First-principles data

Calculations on Ag2TlKI4 (I222, orthorhombic) with r2SCAN+rVV10 yield a mean energy of the filled silver 4d states measured from the valence band edge of -3.32 eV, a 5p orbital population per I atom (occupied states) of 5.4 and a mean energy of the filled iodine 5p states measured from the valence band edge of -1.94 eV.
Calculations on MnHoCsCl6 (P312, trigonal) with r2SCAN+U+rVV10 yield a mean energy of the filled chlorine 3p states measured from the valence band edge of -2.02 eV.
Calculations on PuAgNaCl5 (C2/c, monoclinic) with r2SCAN+U yield a mean energy of the filled chlorine 3p states measured from the valence band edge of -2.91 eV.
Calculations on SnK4GeSe6 (P1, triclinic) with r2SCAN+rVV10 yield a mean energy of the filled germanium 4s states measured from the valence band edge of -8.99 eV, a 4p orbital population per Ge atom (occupied states) of 2.3, a 4p orbital population per Se atom (occupied states) of 4.8 and a mean energy of the filled selenium 4p states measured from the valence band edge of -1.32 eV.
With r²SCAN, we obtain for Cd2Ge2AsP3 (C2, monoclinic) a mean energy of the filled arsenic 4s states measured from the valence band edge of -10.73 eV, a 4p orbital population per As atom (occupied states) of 3.9, a mean energy of the filled arsenic 4p states measured from the valence band edge of -2.60 eV, a 3p orbital population per P atom (occupied states) of 4.0 and a mean energy of the filled phosphorus 3p states measured from the valence band edge of -2.93 eV.
Calculations on La2Br5Cl (Pm) with r2SCAN+rVV10 yield a mean energy of the filled chlorine 3p states measured from the valence band edge of -2.16 eV.
Calculations on Na2Ba3PaS6 (C2/m) with r2SCAN+rVV10 yield a mean energy of the filled sulfur 3p states measured from the valence band edge of -3.10 eV.
Calculations on Tl4TeSe (P21/m) with r2SCAN+rVV10 yield a mean energy of the filled tellurium 5p states measured from the valence band edge of -1.77 eV, a 4p orbital population per Se atom (occupied states) of 4.5 and a mean energy of the filled selenium 4p states measured from the valence band edge of -1.94 eV.